Computed values

We ran HSE06@PBE on MgCd2HgS4 (P3m1) and found that its calculated band gap Eg is 1.69 eV.
When Ti4NbN5 (C2/m) is calculated with PBEsol, the calculated band gap Eg is 0.00 eV.